Crystal  Symmetry  Case  Theory  Remark  Result
TiN  Fm-3m  Na migration by the vacancy mechanism, on Ti's site, paired with a vacancy of Ti  r²SCAN  -  Bader charge on Na at the saddle point 0.80 e; magnetic moment of Na at the transition state 0.0 Bohr magnetons; transition-state relaxation volume 4.9 Å³; minimum Na-N distance at the transition state 2.12 angstrom; minimum Na-Ti distance at the transition state 2.33 angstrom
three-coordinated Si defect (2 × Si, 1 × O neighbors) near the interface of Si(001) with HfSiO₄  -  0.7 Å into the Si from interface 1, the upper (001) face of Si against HfSiO4, Fermi level at the VBM of Si, against H2 molecules  HSE06  one site in one model; not checked against measurements  E^f (q = +1), H-passivated site as reference 0.91 eV; E^f (q = 0), H-passivated site as reference 1.28 eV; E^f (q = -1), H-passivated site as reference 2.34 eV
MoSi₂  I4/mmm  C11b structure, (110)[11̄1] shear superimposed on a constant hydrostatic tensile stress of 2 GPa, other stress components relaxed, stress and strain relative to the hydrostatic state  r²SCAN  -  minimum acoustic wave modulus ρv_min² (21% shear strain) 46.7 GPa
GaSb  -  boron replacing gallium, Δμ_i = 0 for all elements, relative to the elemental phases  r2SCAN+rVV10 with HSE06 band edges  an unsure finite-size correction; not checked against measurements  defect formation energy E^f for a mid-gap Fermi level 1.82 eV; thermodynamically stable charge state at E_F = E_VBM + E_g/2 0.00 e
AlSb  F-43m  antiphase boundary on (110), with 10×10²⁰ free holes per cm³  HSE06 on r2SCAN geometries  not checked against measurements; the cell has little or no gap  planar fault energy 359 mJ/m²
reaction Rh(EtCp)* → Rh* + (EtCp)* on Rh(111)  -  -  rev-vdW-DF2  this method puts whole depositions too far uphill  reaction energy relative to isolated adsorbed species, without coadsorbate interactions 0.17 eV
substrate-free 1L h-BN with one adsorbed Mo atom  -  -  r2SCAN+rVV10  not checked against measurements  binding energy of the free neutral atom to the sheet (positive if bound) 0.25 eV
GaAs  -  gallium vacancy defect, charge 0, spin 3/2, about C3v symmetry, nucleus: As with 3 Ga at 2.45 to 2.46 Å, 3.85 Å from the atom with the most spin, mean of 3 alike  HSE06  the isotropic part lacks core polarization; in a test radical the isotropic part was over 25% off the all-electron value  arsenic-75 hyperfine tensor eigenvalue with the smallest absolute value 91.2 MHz; ⁷⁵As principal hyperfine coupling constant of intermediate magnitude 92.9 MHz; largest-magnitude principal value of the ⁷⁵As hyperfine tensor 225 MHz
interstitial F in amorphous In-Zn oxide (In:Zn = 5:1)  -  at a site where it rests at charge -1 as a fluoride ion, with F bonded to In at 2.17 Å, Zn at 2.27 Å, Zn at 2.35 Å, Fermi level at the conduction band minimum, against ½F2  HSE06 (relaxed in HSE06)  a learned potential made the glass; not checked against measurements; one site in one model  energy required to form the defect in charge state -1 -2.47 eV
reaction Mo(CH3NCH2)(N(CH3)2)3* → Mo(N(CH3)2)3* + CH3NCH2* on Si-terminated Mo3Si(110)  -  -  optB88-vdW//rev-vdW-DF2  the same calculation in rev-vdW-DF2 missed its lab check  transition-state energy relative to the adsorbed reactant 0.23 eV
the reaction Al(Me-amd)Cl* → Al(Me-amd)* + Cl* on Al-terminated RuAl(100)  -  Me-amd: N,N'-dimethylacetamidinate  rev-vdW-DF2  this method missed its lab check  transition-state energy relative to the adsorbed reactant 0.44 eV
zinc-blende SiGe  F4̄3m  niobium replacing silicon, atomically ordered alloy, net magnetization 0 μB/cell (q = +1), 1 μB/cell (q = 0)  r²SCAN  one charge would lose its carrier to a band; such values missed their lab check  relaxation energy in charge state +1, from the equilibrium geometry of charge state 0 0.15 eV; relaxation energy in charge state 0, from the equilibrium geometry of charge state +1 0.41 eV
a free-standing (-111) film of 5 cation layers cut from monoclinic (P21/c) ZrO2  -  with 4 × (O replaced by 2 F) on each face per 44 Å² cell  r2SCAN+rVV10  not checked against measurements  mean Bader charge of the cations in cation layer 1, counted inward from the surface and averaged over the two faces 2.75 e; mean Bader charge of the cations in cation layer 2, counted inward from the surface and averaged over the two faces 2.68 e; mean Bader charge of the cations in cation layer 3, counted inward from the surface and averaged over the two faces 2.68 e
substitutional N on the O site in amorphous In-Ga-O (In:Ga = 1:2)  -  3-fold O site, pre-defect bonds to Ga of 1.87/1.88/2.04 Å  DD-PBE0  a learned potential made the glass; not checked against measurements, and a related check on crystals missed; a single hole may be bound too weakly; one site in one model  charge-state transition level (0/+) under the CBM 1.26 eV; charge-state transition level (-/0) under the CBM 1.28 eV; charge-state transition level (0/+) referenced to the VBM 2.74 eV; charge-state transition level (-/0) referenced to the VBM 2.72 eV
Mo(C₆H₆)(NH₃) on Mo/N-terminated β-Mo₂N(001)  -  -  rev-vdW-DF2  close to its periodic image, so may depend on the cell's size; some starts fell apart, so it may be short-lived  Bader net charge Q_ads -0.64 e; work function change upon adsorption at one adsorbate per 1.08 nm² -1.14 eV; highest unscaled harmonic adsorbate frequency ω_max 3426 cm^-1
gas-phase dissociation SnHEt → SnEt + H  -  -  PBE0-D3(BJ)//ωB97X-D3(BJ)  not checked against measurements  BDE at 0 K 2.51 eV